Simulation summary

formula & symmetry & case & theory & remark & result & observed \\
\hline
Hf2Si (100) & I4/mcm & d_slab = 12.9 Å & DFT-LDA & - & average distance from each atom to its closest neighbor 2.668 Å; slab thickness between the outermost nuclei 11.38 Å; minimum interatomic distance 2.558 Å & - \\
ordered Cd0.5Zn0.5S0.5Se0.5 (11-20) & R3m & d_slab = 10.0 Å & PBE+D3(BJ) & - & electron affinity 4.04 eV & - \\
vacancy-ordered double perovskite Cs2ZrCl6 & - & - & PET-OMat-S (machine-learned potential) & - & formation energy from the elements -2.21 eV per atom & formation enthalpy = -1992 kJ/mol (298 K) \\
GeSiO4 & P-421m & neutral O vacancy (next to 1 Ge and 2 Si), 24-atom cell, from the pure elements & GGA-PBE & doubtful: it includes the strain energy of another functional's geometry & formation energy 4.75 eV & - \\
Ge3C (11-20) & R3m & d_slab = 5.4 Å & GGA-PBE & - & computed electronic band gap 0.00 eV & - \\
ZrAl3 & C2/m & point defect W_Zr, substituted fraction x = 1/8 & GGA-PBE & - & density of states within about 0.4 eV of the Fermi energy 0.306 states/eV per atom & - \\
Nb3S4 & P63/m & point defect Cl_S (6-fold site), substituted fraction x = 1/16 & GFN1-xTB (tight binding) & - & density of states within about 0.4 eV of the Fermi energy 0.719 states/eV per atom & - \\
LaMn2Li3 & P6/mmm & point defect Lu_La, substituted fraction x = 1/6 & GGA-PBEsol & - & cell parameter a 5.155 Å; cell length c 4.838 Å; mean dopant-site bond length (CN = 6) 2.922 Å; per-atom volume change ΔV/V_0 -1.546 % & - \\
SnC & P63mc & neutral point defect H_i, 32-atom simulation cell & GGA-PBEsol & - & maximum change in position of a host atom 0.651 Å & - \\
ordered InP0.75As0.25 & Amm2 & neutral point defect In_P (site 2 of 2), 32-atom simulation cell & GGA-PBEsol & - & average outward breathing displacement of the defect's nearest neighbours 0.173 Å; maximum change in position of a host atom 0.241 Å & - \\
NiCuAl3 & P3m1 & - & GGA-PBE & - & density of states within about 0.2 eV of the Fermi energy 0.200 states/eV per atom & - \\
Sb2Te3 & R-3m & nanosheet, 1L nanosheet & r²SCAN & doubtful: it includes the strain energy of another functional's geometry & formation energy from the elements -0.11 eV per atom & - \\